Simulation summary

formula & space group & theory & result \\
\hline
Zn$_{2}$GeSi$_{2}$O$_{8}$ & P$\bar{1}$ & HSE06@PBE & calculated largest energy gap near the Fermi level 4.224 eV; calculated gap between the highest occupied and lowest unoccupied levels 4.224 eV \\
Mg$_{4}$Au$_{3}$Bi & R$\bar{3}$m & OFR2 & electronic DOS in a window of about ±0.4 eV centered on the Fermi energy 0.293 states/eV per atom \\